According to r2SCAN+rVV10, a free-standing (010) film of 5 cation layers cut from polar orthorhombic (Pmn21) HfO2 (indexed on a 3.4 × 5.1 × 3.8 Å cell, bare) (remark: not checked against measurements) has a ⟨M–O⟩ bond length of 2-coordinated O at the lower-vacuum-level termination of 2.05 Å, an average Bader charge QB of oxygen with 2 neighbouring cations at the face where the vacuum level is lower of -1.29 e, a ⟨M–O⟩ bond length of 3-coordinated O at the lower-vacuum-level termination of 2.05 Å and an average Bader charge QB of oxygen with 3 neighbouring cations at the face where the vacuum level is lower of -1.27 e.
According to r2SCAN+rVV10, a polar o-phase (Pca21) Hf0.5Zr0.5O2 (011) film with 8 layers of metal ions and vacuum on both sides (polar axis c, Hf and Zr in alternate planes, with 1 × (O²⁻ added on the positive face and O²⁻ taken off on the negative face) per 37 Å² cell) (remark: not checked against measurements; it may have no barrier to the lower form; only metastable) has a mean M–(μ_2-O) bond distance on the face with positive bound charge of 1.99 Å, an average net atomic charge (Bader) of oxygen with 2 cation neighbors at the polarization's positive face of -1.26 e, a mean M–(μ_3-O) bond distance on the face with positive bound charge of 2.14 Å and an average net atomic charge (Bader) of oxygen with 3 cation neighbors at the polarization's positive face of -1.34 e.
At the r2SCAN+rVV10 level, a freestanding ZrO2 membrane with (001) faces and 6 cation layers, derived from the monoclinic P21/c polymorph (with 1 × (O added as a peroxide) on each face per 27 Å² cell) (remark: not checked against measurements) shows an average surface M–O_2c bond length of 2.03 Å, an avg. Bader charge of surface O (CN = 2) of -1.25 e, an average surface M–O_3c bond length of 2.07 Å, an avg. Bader charge of surface O (CN = 3) of -1.28 e, an average surface M–O_4c bond length of 2.25 Å and an avg. Bader charge of surface O (CN = 4) of -1.36 e.